Simulation summary

Ge(110) substrate with a GeO2 overlayer, interface number 1 by HSE06 (remark: one small model of the interface; this method missed its lab check) => valence band offset, E_VBM(Ge) − E_VBM(a-GeO2) 3.20 eV, CBO, CBM of a-GeO2 minus CBM of Ge 1.33 eV
stack of pseudomorphic GaP on Si(001), interface number 2 by HSE06 (remark: this method missed its lab check) => valence band offset (VBM of Si less that of GaP) 0.75 eV
stack of La-doped HfO2/SiO2 on Si(001), interface 3, the second interface of SiO2 with HfO2 by HSE06 (remark: one small model of the interface; this method missed its lab check) => E_V(a-SiO2) − E_V(a-HfO2) -0.96 eV, height of the amorphous HfO2 conduction band edge above that of amorphous SiO2 -0.96 eV